DFT results

PBE predicts that a (001)-oriented monoclinic ordered Zr0.5Ti0.5O2 surface (P2/c, monoclinic) (t_film = 5.1 Å) has an electron affinity of 3.02 eV.